Mg2CdS3 (Fdd2) by r²SCAN+rVV10 => density 3.06 g/cm³, energy above competing phases 39 meV/atom, cohesive energy 3.72 eV/atom